Computed values

- W3Fe4Ga (Pmmm): PET-OMat-S (machine-learned potential) shear modulus (Hill average) 66.42 GPa, Young's modulus (Hill average) 179.5 GPa, highest zone-centre vibration of the computed cell 249.9 cm⁻¹, Poisson's ratio (Hill average) 0.351, longitudinal speed of sound in a polycrystal 4.666 km/s, transverse speed of sound in a polycrystal 2.235 km/s
- ClCsK2O (P4/mbm, #127): HSE bulk modulus 20 GPa
- HfO6Sr2Zr (I4/m, #87): MACE-MPA-0 (machine-learned potential) (remark: doubtful: the cell and its end members may not have kept one structure) energy of mixing from SrHfO3 and SrZrO3 in the I4/mcm structure 0.895 meV/atom
- HfZr3Se8 (P1): PET-OMAD-S (machine-learned potential) volume 22 Å³/atom
- Pd2SbTe3 (P-3, #147): r²SCAN lattice constant a 8.158 Å, lattice constant c 5.133 Å
- AlCu6(10-11) (R-3m, #166), 11.2 Å film: BEEF-vdW work function 4.6 eV
- CsRb3Cu2As2 (Pm), neutral As-on-Cu antisite, 32-atom cell, from the pure elements: PET-OMat-S (machine-learned potential) defect formation energy 0.1 eV
- Ge5Si7 (Pm, #6): vdW-DF3-opt1 theoretical widest gap near the Fermi level 0.339 eV, theoretical gap between filled and empty levels 0.339 eV
- MnCoGa (I4mm): GGA-PBEsol volume 12 Å³/atom
- BGeNaO4(100) (I-4, #82), 9.6 Å film: HSEsol+SOC ionization energy 7.5 eV
- S2Se4Sn2Ta (C2/m, #12), sheet, 2 layers: LDA density of states within about 0.2 eV of the Fermi level 0.206 states/eV per atom
- GaHf2Pt9 (P4/mmm, #123), Vac_Pt⁰ center (site 1 of 4), 24-atom cell: r²SCAN+SOC density of states within about 0.4 eV of the Fermi level 0.380 states/eV per atom
- MnCo5Ga6 (Immm), (001) surface, 12.0 Å film: GGA-PBEsol density of states within about 0.2 eV of the Fermi level 0.612 states/eV per atom, spin polarisation near the Fermi level -13.72 %, largest spin moment on one atom 2.865 μB
- AgBiTe2 (R-3m), neutral Te vacancy, 28-atom cell, from the pure elements: MS-PBEl (remark: doubtful: it includes the strain energy of another functional's geometry) defect formation energy 1.5 eV
- S2Se3TeZn6 (P-4m2, #115), Te_Se⁰ center (site 1 of 2), 24-atom cell: HSE theoretical widest gap near the Fermi level 2.097 eV, theoretical gap between filled and empty levels 2.097 eV
- NbNi7 (P-6m2, #187), Nb_Ni⁰ center (site 3 of 3), 24-atom cell, Nb-rich: AM05 (remark: doubtful: it includes the strain energy of another functional's geometry) defect formation energy 0.2 eV